amorphous mixed oxide of indium, gallium and zinc in the atomic proportions 3:2:1, O atom (bonded to 2 In and 1 Zn; to 3 In without the defect; 3.32 Å from the defect) at an O vacancy (charge 0; the missing O was bonded to 4 In; nearest metals In at 1.7 Å, In at 2.1 Å, In at 2.1 Å, In at 2.3 Å and Ga at 3.3 Å) / HSE06 on r2SCAN geometries (remark: such values missed their lab check; a learned potential made the glass) / quadrupole coupling C_Q of ¹⁷O 5.63 MHz